formula	case	functional	remark	Co 2p3/2 core-level binding energy relative to E_F (calibrated against one experimental peak) [eV]
bare Co(0001)	surface Co atom (bonded to 9 Co, and to Cl and Ta of the adsorbate; 0.1 Å above the adsorbate-free surface's top heavy atom) beside the adsorbed product of the step TaCl5 → TaCl4* + Cl*, coverage 1.19 per nm²	r2SCAN ΔSCF on r2SCAN+rVV10 geometries	its lab check passed, but had no case like this; its calibration, in a metal, may not carry over; the product may have lower forms; about the mean of a spin-split line	778.30
pristine CoSi₂(111) terminated by a complete Si–Co–Si triple layer	surface Co atom (bonded to 7 Si, and to I of the adsorbate; 0.5 Å below the adsorbate-free surface's top heavy atom; one of 3 alike) beside reacted SiI4 (split into I2Si (on Co and Si) and 2 × I (on Co and Si)), areal coverage of 0.91 per square nanometer	RPBE ΔSCF on r2SCAN+rVV10 geometries	its lab check passed, but had no case like this; its calibration, in a metal, may not carry over; other products may be lower	778.47